Calculated properties

Ni4ZnO5(100) surface in C2/m, monoclinic, 8.5 Å film
functional: DFT-PBEsol
remark: not the ground state
work function Φ: 6.0 eV

CrB-type ScSi(100) surface, 9.9 Å film
functional: vdW-DF3-opt2
work function Φ: 4.1 eV

Mg3PtPd, film with its surfaces parallel to the (001) planes, about 9 Å thick ({110} on the underlying tetragonal axes)
functional: HSE12s
work function Φ: 4.1 eV

TiNb3C2As2 in P3m1, (11-20) surface, 6.5 Å film
functional: r2SCAN+rVV10
work function Φ: 4.3 eV

ScRu4Sn3(100) surface in I4/mmm, tetragonal, 9.0 Å film
functional: DFT-HSE06
remark: doubtful
work function Φ: 4.5 eV

RhNi4(001) surface in I4/mmm, tetragonal, 8.7 Å film
functional: DFT-r2SCAN
work function Φ: 4.9 eV

B3N2P(100) surface in I-4m2, tetragonal, 4.2 Å film
functional: PBEsol+D3(BJ)
remark: doubtful
work function Φ: 5.2 eV

Y2SiSe(10-10) surface in R-3m, rhombohedral, 3.5 Å film
functional: DFT-PBEsol
work function Φ: 4.1 eV

TaSnPtS6, sheet
functional: DFT-HSE06
remark: doubtful
work function Φ: 5.3 eV

AuAg4In(100) surface in C2/m, monoclinic, 8.7 Å film
functional: r2SCAN+SOC
remark: doubtful: the k-mesh, or the interpolation on it, may be too coarse
work function Φ: 4.2 eV

Mg2Ag2In, film with its surfaces parallel to the (100) planes, about 8 Å thick (on the ordered crystal's own axes), with Hg for the outermost Ag
functional: PBEsol+D3(BJ)
work function Φ: 4.0 eV

Mg2Y(001) surface in I41/amd, tetragonal, 6.9 Å film
functional: DFT-HSE06
remark: doubtful
work function Φ: 2.9 eV